Compound; Case; Functional; Remark; Electric quadrupole coupling constant C_Q of the O-17 nucleus [MHz]
amorphous-phase InGaZnO4; O atom (bonded to 2 In and 2 Zn at 1.98 to 2.23 Å), defect-free, quenched sample 6; HSE06 on r2SCAN geometries; "such values missed their lab check; a learned potential made the glass"; -1.95